{"compound": "La2Si3O9(0001) surface", "space_group": "P63/m, #176", "system": "top layer La, then 3 O", "method": "DFT-r2SCAN", "directionally averaged tensile surface stress [N/m]": -1.9}
{"compound": "Lu3CuO6(1-10) surface", "space_group": "P-1, #2", "system": "top layer O, then O and O", "method": "DFT-r2SCAN", "directionally averaged tensile surface stress [N/m]": 1.6}